According to HSE06, a V_Te^0 center (next to 1 Ga and 5 In) in ordered In0.625Ga0.375Te (#139) (32-atom cell) has a density of states within about 0.4 eV of the Fermi energy of 0.358 states/eV per atom.

According to HSE06, a (11-20)-oriented slab of Al2Ge2La (about 8 Å thick, with Sr for the outermost La) (remark: doubtful: this k-mesh is coarse for a metal) has a work function φ of 3.2 eV.